Calculated properties

compound  space group  functional  result
RbPbFeBr5  C2/c, No. 15  r2SCAN+U+rVV10 shifted to the HSE06 gap  refractive index at long wavelengths 1.89; electronic permittivity 3.56; refractive index at 589 nm 1.95; birefringence at long wavelengths 0.038; birefringence at 589 nm 0.042; Abbe number 18
NiAu2(NH3)2(CN)4  C2/c, No. 15  r2SCAN+rVV10 shifted to the HSE06 gap  refractive index at long wavelengths 1.96; electronic permittivity 3.84; refractive index at 589 nm 2.29; birefringence at long wavelengths 0.293; birefringence at 589 nm 0.914; onset of direct absorption at 1 per μm 2.20 eV
Sc2(SeO3)3·3H2O  R3c, No. 161  r2SCAN shifted to the HSE06 gap  refractive index at long wavelengths 1.73; electronic permittivity 3.00; refractive index at 589 nm 1.76; birefringence at long wavelengths 0.073; birefringence at 589 nm 0.078; Abbe number 41
SrSnTe2  P4/mmm  r2SCAN+rVV10 shifted to the HSE06 gap  refractive index at long wavelengths 4.22; electronic permittivity 17.8; refractive index at 589 nm 3.78; birefringence at long wavelengths 0.241; birefringence at 589 nm 1.019; onset of direct absorption at 1 per μm 0.85 eV
Mn3O2F4  C2, No. 5  r2SCAN+U shifted to the HSE06 gap  refractive index at long wavelengths 2.69; electronic permittivity 7.24; refractive index at 589 nm 2.02; birefringence at long wavelengths 0.848; birefringence at 589 nm 1.430; onset of direct absorption at 1 per μm 1.05 eV
Na3Pb2NbS6  C2/m, No. 12  r2SCAN shifted to the HSE06 gap  refractive index at long wavelengths 3.27; electronic permittivity 10.7; refractive index at 589 nm 1.97; birefringence at long wavelengths 1.013; birefringence at 589 nm 1.281; onset of direct absorption at 1 per μm 1.25 eV
distrontium germanide  Fm-3m, No. 225  r2SCAN shifted to the HSE06 gap  refractive index at long wavelengths 3.17; electronic permittivity 10.1; refractive index at 589 nm 3.82; onset of direct absorption at 1 per μm 0.77 eV; calculated onset above band gap 0.01 eV; onset of direct absorption at 10 per μm 2.00 eV
MgNi2TeO6  P21/c, No. 14  r2SCAN+U shifted to the HSE06 gap  refractive index at long wavelengths 1.96; electronic permittivity 3.84; refractive index at 589 nm 2.00; birefringence at long wavelengths 0.046; birefringence at 589 nm 0.050; Abbe number 34
TiV2O4  Fd-3m, No. 227  r2SCAN+U shifted to the HSE06 gap  refractive index at long wavelengths 2.48; electronic permittivity 6.14; refractive index at 589 nm 2.99; onset of direct absorption at 1 per μm 2.18 eV; calculated onset above band gap 0.11 eV; onset of direct absorption at 10 per μm 2.37 eV
AgScSe2  P-421m  r2SCAN shifted to the HSE06 gap  refractive index at long wavelengths 3.05; electronic permittivity 9.30; refractive index at 589 nm 3.83; birefringence at long wavelengths 0.060; birefringence at 589 nm 0.034; onset of direct absorption at 1 per μm 2.04 eV
AgMnF6  P-1, No. 2  r2SCAN+U shifted to the HSE06 gap  refractive index at long wavelengths 1.81; electronic permittivity 3.28; refractive index at 589 nm 1.89; birefringence at long wavelengths 0.145; birefringence at 589 nm 0.168; onset of direct absorption at 1 per μm 2.46 eV
RbUOsO6  Imma, No. 74  r2SCAN shifted to the HSE06 gap  refractive index at long wavelengths 2.57; electronic permittivity 6.58; refractive index at 589 nm 3.96; birefringence at long wavelengths 0.761; birefringence at 589 nm 3.147; onset of direct absorption at 1 per μm 1.94 eV